## cubic CaTl3 (Pm-3m, no. 221), neutral B interstitial, 32-atom cell
DFT (r2SCAN) results
density of states within about 0.4 eV of the Fermi level: 0.519 states/eV per atom

## monoclinic MoSi8V2W (P2/m, no. 10)
DFT (r2SCAN) results
density of states within about 0.4 eV of the Fermi level: 0.309 states/eV per atom

## tetragonal O4V2Zn (I41/amd, no. 141), K substituting for vanadium, 1 in 8
vdW-DF2 results
remark: not the ground state
density of states within about 0.4 eV of the Fermi level: 0.525 states/eV per atom
spin polarisation near the Fermi level: 79.94 %
net spin moment of the cell: 11.98 μB
largest spin moment on one atom: 1.750 μB

## orthorhombic MoSi10Ta2W2 (Fmm2, no. 42)
mBEEF results
density of states within about 0.4 eV of the Fermi level: 0.214 states/eV per atom

## Nb3WMo4 (P4/mmm), Ta substituting for Mo (8-fold site), 6.25% Ta
DFT (r2SCAN) results
density of states within about 0.4 eV of the Fermi level: 0.583 states/eV per atom

## tetragonal O8Rb (P4/mmm, no. 123)
r²SCAN+D3(BJ) results
density of states within about 0.4 eV of the Fermi level: 0.400 states/eV per atom

## triclinic CGe4 (P-1, no. 2), Ga substituting for Ge (site 1 of 4), 1 in 24
GFN1-xTB (tight binding) results
density of states within about 0.4 eV of the Fermi level: 0.189 states/eV per atom

## SnGe11 (R3), In substituting for Sn, 1 in 4
GFN1-xTB (tight binding) results
density of states within about 0.4 eV of the Fermi level: 0.124 states/eV per atom

## orthorhombic GaGe4Pd3Sr2 (C222, no. 21), K substituting for Sr, 1 in 6
DFT (r2SCAN) results
density of states within about 0.4 eV of the Fermi level: 0.407 states/eV per atom

## hcp copper (P63/mmc, no. 194), In at a substitutional site, under +1.5% of biaxial strain in the (0001) plane, 1 in 36
hybrid DFT (HSE06) results
remark: doubtful
density of states within about 0.4 eV of the Fermi level: 0.223 states/eV per atom

## orthorhombic S4Sc3 (Cmmm, no. 65), Bi substituting for Sc (site 2 of 2), 1 in 12
DFT (r2SCAN) results
density of states within about 0.4 eV of the Fermi level: 0.323 states/eV per atom

## trigonal Hf2N4Ti3 (P-3m1, no. 164)
OFR2 results
density of states within about 0.4 eV of the Fermi level: 0.467 states/eV per atom

## AlB2-type magnesium diboride (P6/mmm, no. 191), Lu substituting for Mg, 1 in 24
hybrid DFT (HSE06) results
density of states within about 0.4 eV of the Fermi level: 0.177 states/eV per atom

## trigonal Au2Cu3InSn6 (P-3m1, no. 164)
DFT (r2SCAN) results
density of states within about 0.4 eV of the Fermi level: 0.385 states/eV per atom

## tetragonal Au2Nb (I4/mmm, no. 139), Zr substituting for Nb, 1 in 9
DFT (PBEsol) results
density of states within about 0.4 eV of the Fermi level: 0.654 states/eV per atom

## monoclinic Mo10Ta (C2/m, no. 12)
optPBE-vdW results
density of states within about 0.4 eV of the Fermi level: 0.619 states/eV per atom

## monoclinic Au2PdSn2 (C2/c, no. 15), neutral Pd interstitial, 30-atom cell
DFT (PBEsol) results
density of states within about 0.4 eV of the Fermi level: 0.348 states/eV per atom

## tetragonal AgAl9CuTi (P4mm, no. 99), neutral Al vacancy defect (next to 2 Ag, 8 Al and 2 Cu), 24-atom cell
hybrid DFT (HSE06) results
density of states within about 0.4 eV of the Fermi level: 0.329 states/eV per atom

## tetragonal Ir3Si (I4/mcm, no. 140), Hf substituting for Ir (13-fold site), 1 in 24
TASK results
density of states within about 0.4 eV of the Fermi level: 0.501 states/eV per atom

## tetragonal AuBaGeZn2 (I4mm, no. 107), Cd substituting for Au, 1 in 5
BEEF-vdW results
density of states within about 0.4 eV of the Fermi level: 0.394 states/eV per atom

## orthorhombic FeRu2Sc3Si3 (Amm2, no. 38)
WC results
density of states within about 0.4 eV of the Fermi level: 0.412 states/eV per atom
spin polarisation near the Fermi level: -1.48 %
largest spin moment on one atom: 0.487 μB

## cubic CuNb6Pb (Pm-3, no. 200)
r²SCAN+SOC results
density of states within about 0.4 eV of the Fermi level: 1.201 states/eV per atom

## trigonal HfN4Nb2Zr (P3m1, no. 156)
DFT (r2SCAN) results
density of states within about 0.4 eV of the Fermi level: 0.259 states/eV per atom

## monoclinic B8Co19P4Pd (C2/m, no. 12)
WC results
density of states within about 0.4 eV of the Fermi level: 1.010 states/eV per atom
spin polarisation near the Fermi level: -21.11 %
largest spin moment on one atom: 0.597 μB

## Zr2SeS (Imma)
HSEsol results
density of states within about 0.4 eV of the Fermi level: 0.436 states/eV per atom

## cubic CoFeGaTi (F-43m, no. 216), neutral antisite Fe on the Co sublattice, 32-atom cell
DFT (PBEsol) results
density of states within about 0.4 eV of the Fermi level: 0.603 states/eV per atom

## orthorhombic FeHZr (Pmma, no. 51)
hybrid DFT (HSE06) results
remark: doubtful: the cells may be in different spin or electronic states, so their differences needn't come from the stated change
density of states within about 0.4 eV of the Fermi level: 0.322 states/eV per atom

## hexagonal MoSSe3Ti (P-6m2, no. 187)
rev-vdW-DF2 results
density of states within about 0.4 eV of the Fermi level: 0.378 states/eV per atom

## Pt4Pd3Al (C2/m), In substituting for Al, 1 in 4
DFT (r2SCAN) results
density of states within about 0.4 eV of the Fermi level: 0.943 states/eV per atom

## orthorhombic Ge2MoSi4Ti2 (C222, no. 21), Ga substituting for Ge, 1 in 8
hybrid DFT (HSE06) results
density of states within about 0.4 eV of the Fermi level: 0.243 states/eV per atom

## rhombohedral GeLa8P3Te4 (R-3m, no. 166), I substituting for Te (site 1 of 2), 1 in 8
r²SCAN-L results
density of states within about 0.4 eV of the Fermi level: 0.423 states/eV per atom

## cubic CoFe14Pt (Pm-3m, no. 221), neutral Fe vacancy defect (site 1 of 3), 32-atom cell
DFT (r2SCAN) results
density of states within about 0.4 eV of the Fermi level: 0.569 states/eV per atom
spin polarisation near the Fermi level: -54.22 %
net spin moment of the cell: 78.2 μB
largest spin moment on one atom: 3.014 μB